{"compound": "Si dangling-bond center (•Si≡N3) with its Si replaced by B near the interface between SiO2 and the underlying Si3N4", "system": "6.8 Å into the amorphous Si3N4 from interface 1", "method": "r²SCAN", "remark": "one site in one model; not checked against measurements", "passivation reaction energy (negative if exothermic) exchanging atoms with α-rhombohedral B and Si (Fermi level at mid-gap of amorphous Si3N4) [eV]": -0.88}